## Nb2CoSi2 (Immm)
LDA results
V/N: 13.7 Å3/atom